Calculated properties

formula; space group; functional; result
MnNi2Cl6; P-31m; r²SCAN+rVV10; "mass density 3.45 g/cm3; signed distance to the hull of all other phases (positive above) 9 meV/atom; atomization energy per atom 3.65 eV per atom"
CsLi2Bi; Fm-3m; r²SCAN+rVV10; net magnetization 0.00 μ_B/atom
BeNiP; F-43m; r2SCAN meta-GGA; calculated energy gap 0.00 eV
rubidium germyl; Pnma; r²SCAN+rVV10; "mass density 2.98 g/cm3; atomization energy per atom 2.58 eV per atom"